[DFT-HSE06] MgNd₂O₂Sb₂Zn (P4̄m2) (remark: 4f moments left out): net magnetization = 0.00 μB/atom